First-principles data

Within r²SCAN with HSE06 band edges, PtGe2/InGaP2(001) (remark: this method failed a lab check: a barrier's change between two contacts on one III–V crystal; this method failed a lab check: a barrier's change between two nitrides or other such compounds on Si or Ge) is found to have an electron barrier of 1.04 eV and a hole barrier of 0.69 eV.

hexagonal MoP(10-10)/cubic TaC(100) was studied in r²SCAN+rVV10, where its work of separation equals 2.23 J/m², its shortest distance across equals 1.83 Å and its contact potential equals 1.77 eV.

tetragonal BaTe3(001) on a tetragonal Ba2ZnN2(001) substrate was studied in r²SCAN+rVV10 with HSE06 band edges, where its valence offset (film less substrate) equals -0.84 eV and its conduction offset (film less substrate) equals -0.64 eV.

Within r²SCAN with hybrid band edges, a film of amorphous La0.9Y0.1O1.09N0.27 on 4H-SiC (remark: a learned potential made the glass) is found to have a hole barrier of 0.291 eV.

Within r²SCAN+rVV10 with HSE06 band edges, I-42d CuGaSe2(110) on Cmcm Sr2Ta2O7(010) is found to have a valence offset (film less substrate) of 3.20 eV and a conduction offset (film less substrate) of 0.20 eV.

tetragonal Mo5Si3(110)/monoclinic LaNbO4(110) was studied in r²SCAN+rVV10 (remark: this method failed a lab check: work of separation), where its work of separation equals 1.32 J/m².

La3S4 on Cd2SeTe(001) was studied in r2SCAN, where its interface energy equals -0.18 J/m².

Within r²SCAN+rVV10, orthorhombic ScGe(010)/hexagonal WS2(0001) is found to have a shortest distance across of 2.75 Å and an interface dipole of -1.50 eV.

cubic CoSi2(110)/orthorhombic YCrO3(100) was studied in r²SCAN+rVV10, where its shortest distance across equals 1.72 Å and its interface dipole equals 1.46 eV.

Within r²SCAN with HSE06 band edges, PtCoO2/diamond(110) (remark: this method failed its lab check) is found to have an electron barrier of 3.05 eV and a hole barrier of 2.24 eV.

I-42d AgAlS2(101) on I-42d MgGeP2(101), fit 2 was studied in r²SCAN+rVV10 with HSE06 band edges (remark: this method missed its lab check), where its valence offset (film less substrate) equals -0.46 eV and its conduction offset (film less substrate) equals 0.65 eV.

Sb in place of Si at the interface of NiSi2(001) on Si(001) (1.69×10¹⁴ per cm²) was studied in HSE06 (remark: an idealized interface; the same calculation in r2SCAN failed its lab check), where its segregation energy (from the interior of Si) equals -0.27 eV, its segregation energy (from the interior of NiSi2) equals -1.15 eV and its partition energy (inside NiSi2 less inside Si) equals 0.88 eV.

Within r2SCAN, TaAl3/Si(111) is found to have an interface energy of 1.23 J/m².

Within r²SCAN+rVV10, zinc-blende BN(110)/cubic FeCo(110) (remark: an idealized interface; this method failed its lab check) is found to have an inverse interface capacitance with relaxed ions of -1.6 m²/F and an added equivalent oxide thickness with relaxed ions of -0.6 Å.

Within r²SCAN+rVV10, rhombohedral LaAlO3(01-12) (distorted by relaxation)/GdFeO3-type SrRuO3(010) (remark: this method missed its lab check) is found to have a static permittivity of the film's bulk crystal along the normal of 25.7 and an electronic permittivity of the film's bulk crystal along the normal of 4.44.

1L-MoSSe/1L-Mo0.75W0.25Te2 was studied in r²SCAN+rVV10 with HSE06 band edges (remark: this method failed a lab check: barrier for holes), where its hole barrier from the lower sheet into the upper equals 0.555 eV.

Within r2SCAN, NiGe/ZnS(001) is found to have an interface energy of 1.37 J/m².

α-FeSi2 on InP(110) was studied in r2SCAN, where its interface energy equals 1.61 J/m².

cubic FeCo(110)/rhombohedral MoS2(0001) was studied in r²SCAN+rVV10 (remark: this method failed a lab check: work of separation), where its work of separation equals 1.36 J/m².

As_Si substitutional impurity at the MoSi2(110)∥Si(111) interface (1.95×10¹⁴/cm²) was studied in HSE06 (remark: an idealized interface; the same calculation in r2SCAN failed its lab check), where its electron barrier equals 0.23 eV and its hole barrier equals 0.92 eV.

a tetragonal WSi2(110)/rhombohedral BaTiO3(11-20) Schottky contact was studied in r²SCAN+rVV10 with HSE06 band edges (remark: this method failed a lab check: a barrier's change between two metals on one substrate), where its electron barrier equals 0.26 eV and its hole barrier equals 3.41 eV.

Within r2SCAN, beryllium replacing germanium or silicon at the interface of Si0.5Ge0.5 grown on (001)-oriented germanium (1.55×10¹⁴/cm²) (remark: the alloy is an ordered stand-in) is found to have a segregation energy (from the interior of Ge) of 0.07 eV, a segregation energy (from the interior of Si0.5Ge0.5) of -0.48 eV and a partition energy (inside Si0.5Ge0.5 less inside Ge) of 0.55 eV.

Within a dielectric-dependent hybrid with spin–orbit coupling, the β-Al1.5In0.25Ga0.25O3/β-Al1.25In0.25Ga0.5O3 interface (substrate: β-Ga2O3(010)) (remark: this method failed a lab check: barrier for holes) is found to have a hole barrier from the first layer into the second of -0.047 eV.

Within r²SCAN with HSE06 band edges, ReB2 on AlAs(110) (remark: this method failed its lab check) is found to have an electron barrier of 0.49 eV and a hole barrier of 1.50 eV.

Au(111) on C(001) (diamond structure) was studied in r²SCAN+rVV10 with HSE06 band edges, where its electron barrier equals 4.20 eV.

Se in place of As at the interface of Al(001) on GaAs(001), ending in As (1.56×10¹⁴ per cm²) was studied in HSE06 (remark: an idealized interface; the same calculation in r2SCAN failed its lab check on Si and Ge), where its energy relative to the main interface site (in place of As, in the interior of GaAs) equals 1.01 eV, its energy relative to the main interface site (in place of As, in the third atomic layer of GaAs) equals 0.32 eV and its energy relative to the main interface site (in place of As, in the first atomic layer of GaAs) equals 0.00 eV.

orthorhombic Ir3Si4(100)/rhombohedral CuRhO2(11-20) was studied in r²SCAN+rVV10, where its shortest distance across equals 1.64 Å and its interface dipole equals 0.03 eV.

Within r²SCAN+rVV10, orthorhombic PdF4(110)/trigonal AgScSe2(10-10) is found to have a work of separation of 3.46 J/m², a shortest distance across of 1.94 Å and an interface dipole of 2.63 eV.

Within r²SCAN+rVV10, Pm-3m Fe4N(100) on I-42d CuBSe2(101) is found to have a shortest distance across of 2.42 Å and an interface dipole of -0.22 eV.

Within r²SCAN+rVV10, tetragonal NbP(101)/tetragonal InGaAs2(100) [zincblende (110)] is found to have a shortest distance across of 2.39 Å and an interface dipole of -0.17 eV.

amorphous SiO2/largely crystalline HfO2 with an oxide layer of Ge, at 3.6×10¹⁴ cations/cm² was studied in r²SCAN with HSE06's opening (remark: a learned potential made the glass; this method failed its lab check), where its calculated slab gap equals 4.821 eV.

Within r2SCAN, V3Sn/GaN(10-10) is found to have an interface energy of 1.32 J/m².